First-principles data

HSE06 on r²SCAN geometries run on amorphous InGaZnO4, O atom (neighbours Ga at 1.84 Å (which has 4 O), In at 2.17 Å (6 O), In at 2.21 Å (4 O); 2.61 Å from the defect) at an O vacancy (charge +1; the missing O was bonded to 3 In and 1 Ga; nearest metals In at 2.0 Å, In at 2.1 Å, In at 2.4 Å, Ga at 2.4 Å and Ga at 2.9 Å) (remark: not checked against measurements; a learned potential made the glass; this form is never the stable one in HSE06) finished: A_iso(¹⁷O) = -57.5 MHz, ¹⁷O hyperfine principal value (smallest in magnitude) = -47.4 MHz, oxygen-17 principal hyperfine parameter A of intermediate magnitude = -47.6 MHz, oxygen-17 principal hyperfine parameter A of largest magnitude = -77.5 MHz